Simulation summary

Compound, System, Theory, Remark, Result
hexagonal lanthanum sesquioxide, "Si dopant on a La site, minimum-energy configuration at every charge state", HSE06, not checked against measurements, "lowest principal value of the elastic dipole (positive if it expands the crystal) (charge -1, Fermi level at the valence band top) 1.7 eV; middle principal value of the elastic dipole (positive if it expands the crystal) (charge -1, Fermi level at the valence band top) 3.4 eV; highest principal value of the elastic dipole (positive if it expands the crystal) (charge -1, Fermi level at the valence band top) 8.6 eV"
aqueous-phase hydrolysis of the Sn-O linkage by H₃O⁺ in the Sn(OH)₃-OSn(OH)₃ cluster representing SnO₂, "reactants plus 4 explicit H2O, etchant conc. 1 M, hydrolysis route", r²SCAN-D4/SMD//B3LYP-D4, "this method missed its lab check; includes the metal's uptake of water; the metal may hold too few waters; forms with a further bridge, which can be much lower, were left out", "Gibbs energy of the reactant complex relative to the separated reactants (25 °C) -91.6 kJ/mol; Gibbs energy of the transition state relative to the separated reactants (Sn-O breaks, 25 °C) -46.8 kJ/mol; Gibbs energy of the product complex relative to the separated reactants (25 °C) -79.1 kJ/mol"
gaseous RuI2(CO), name: carbonyldiiodoruthenium, PBE0-D3(BJ)//ωB97X-D3(BJ), not checked against measurements; a ground state's spin is unsure, adiabatic ionization energy 8.60 eV
α-cristobalite SiO2(101) with 4.9 NH2 per nm², "band of the scissor of NH2 bonded to Hf and Si (one mode per cell) at the reacting site after the step N-H* + Hf(NEtMe)4 → N-Hf(NEtMe)3* + HNEtMe, 1.6 nm² cell", PBEsol, "not checked against measurements; one of several forms of this termination; the product may have lower forms; rough, from few k-points", "infrared intensity (per cell, summed over both in-plane directions) 2.0 km/mol"
an adlayer of CO on Al/Ir-terminated IrAl(110), 1.02 nm² cell, r²SCAN+rVV10//rev-vdW-DF2, "not checked against measurements; a forced packing, past saturation", mean adsorption energy per adsorbate (negative if bound) (12.7 per nm²) -1.35 eV; mean adsorption energy per adsorbate (negative if bound) (13.7 per nm²) -1.20 eV; mean adsorption energy per adsorbate (negative if bound) (15.6 per nm²) -0.96 eV
"AlN (wurtzite), Zn content 25% and Ta content 12.5% of cation sites", "no applied stress, one SQS realization with cell contents Al₃₀Zn₁₂Ta₆N₄₈", r²SCAN+rVV10, -, mean Born effective charge of N (perpendicular to c) -2.61 e; mean Born effective charge of N (along c) -2.82 e
clean (111) surface of copper, "one impact of a neutral 5 eV H atom, snapshot at peak force on a projectile launched straight down at a 0 K slab, toward a spot 0.1 Å from the highest Cu atom, on a line 0.10 Å from a top Cu and 1.36 Å from another Cu 2.1 Å below the top", r²SCAN, "not checked against measurements; one trajectory, not a mean; leaves out the loss to the electrons, which may be larger", potential energy (relative to the slab at rest and the projectile far away) 4.73 eV
gas-phase ion-pair formation e⁻ + ScCl2(OMe) → ScCl2⁻ + OCH3⁺ (rearranged) + e⁻, -, CCSD(T)//ωB97X-D3(BJ), not checked against measurements; spin-contaminated, thermochemical threshold energy at 0 K 10.89 eV
"GaN (wurtzite), Sr content 8.33% and Ti content 8.33% of cation sites", "zero stress, one Ga₄₀Sr₄Ti₄N₄₈ special quasirandom structure (SQS), single-domain", r²SCAN+rVV10, this method missed its lab check, "piezoelectric constant d33 4.0 pm/V; piezoelectric constant d31 -1.8 pm/V; piezoelectric constant d15 -4.1 pm/V; piezoelectric constant d33,f of a clamped film (along c) 2.73 pm/V"
the gas-phase dissociation Mo(C2H4)(CO)4⁺ → Mo(C2H4)(CO)3 + CO⁺, -, ωB97M-V//ωB97X-D3(BJ), not checked against measurements; far from the other functionals, dissociation energy at 0 K 8.31 eV
gaseous Sb(NH2)2, name: diamidoantimony, binary-encounter-Bethe (BEB) theory on Hartree-Fock orbitals with an ωB97M-V threshold, not checked against measurements, total electron-impact ionization cross section at 50 eV 9.56 Å²; total electron-impact ionization cross section at 70 eV 9.82 Å²; total electron-impact ionization cross section at 100 eV 9.33 Å²; total electron-impact ionization cross section at 200 eV 7.19 Å²; total electron-impact ionization cross section at 500 eV 4.12 Å²; total electron-impact ionization cross section at 1000 eV 2.48 Å²
H-terminated Si(110), "reaction SnCl4(g) + H* → SnCl3* + HCl(g) (exchange with a surface group; the two bonds swap partners) at a surface Si atom, cell cross-section 1.25 nm² parallel to the surface", transition-state theory on r²SCAN+rVV10, not checked against measurements, "log10 of the rate constant of crossing the barrier in s⁻¹ (from the adsorbed state, 800 °C) 4.9"